At the PET-OMat-S (machine-learned potential) level, TaTi2IrO8 [Pmmm] shows a bulk modulus of 229 GPa.

At the PET-OMat-S (machine-learned potential) level, Mn2Co3Ni3 [#25] shows a bulk modulus of 125 GPa.